Crystal; Space group; Case; Theory; Result
C15 TaV2; Fd-3m, No. 227; -2% strain applied along the [110] axis; PET-OMat-S (machine-learned potential); "strain energy 1.988 meV/atom; σ_uniaxial (tensile > 0) -2.165 GPa"
ordered Ga0.5Al0.5N; Pmc2_1, No. 26; -2% (001) biaxial strain; MACE-MPA-0 (machine-learned potential); "strain energy 12.18 meV/atom; direction-averaged in-plane stress σip (positive for tension) -9.108 GPa"